{"compound": "KMnW₂O₈", "space_group": "C2/m", "method": "r2SCAN+U", "minimum W–O interatomic distance [angstrom]": 1.74, "minimum Mn–O interatomic distance [angstrom]": 1.91, "minimum K–O interatomic distance [angstrom]": 2.81}
{"compound": "HfNiAl", "space_group": "P6̄2m", "method": "r²SCAN", "plasma energy [eV]": 3.04, "root-mean-square Fermi velocity [×10⁵ m/s]": 4.29, "ρλ [×10⁻¹⁶ Ω m²]": 24.1, "smallest principal plasma frequency [eV]": 0.99, "ωp,max [eV]": 5.08, "product of resistivity and electron mean free path along the most favourable axis [×10⁻¹⁶ Ω m²]": 8.94}
{"compound": "Cs₃Hg₂Br₇", "space_group": "Cmmm", "method": "r2SCAN+rVV10", "enthalpy of formation [eV/atom]": -1.32}
{"compound": "CaY₂GeC", "space_group": "P4/mmm", "method": "r²SCAN", "imaginary part of the dielectric constant due to interband transitions at 3 eV": 15, "imaginary part of the dielectric constant due to interband transitions at 5 eV": 6.6}
{"compound": "PtCu₄Au₄", "space_group": "I4/mmm", "method": "r²SCAN", "electric field gradient (EFG) Vzz at copper nuclei [×10²¹ V/m²]": -0.91, "Cu quadrupolar asymmetry parameter ηQ": 0.10, "Cu quadrupolar coupling constant CQ (absolute value) [MHz]": 4.84, "maximum copper nuclear quadrupole resonance (NQR) frequency [MHz]": 2.42}
{"compound": "Li3Y2USe6", "space_group": "C2/m", "method": "r²SCAN", "number of 4d electrons per yttrium atom in filled states": 1.8, "number of 6d electrons per uranium atom in filled states": 2.0, "number of 5f electrons per uranium atom in filled states": 3.2, "occupied U 5f band center relative to the valence band maximum [eV]": -0.20, "number of 4p electrons per selenium atom in filled states": 4.8, "occupied Se 4p band center relative to the valence band maximum [eV]": -3.53}
{"compound": "YRuF₆", "space_group": "R3̄", "method": "r²SCAN", "me* (DOS) [m_e]": 6.9, "conduction-band effective DOS at room temperature [cm^-3]": 4.6e+20, "energy offset of the next same-spin conduction band [eV]": 1.65, "energy offset to the CBM of the other spin channel [eV]": 1.40, "valence-band hole effective mass [m_e]": 15, "m*_DOS,h [m_e]": 14}
{"compound": "PtAu₃", "space_group": "I4/mmm", "method": "r²SCAN", "average Bader charge of Pt [e]": -0.09, "average Bader charge of Au [e]": 0.03}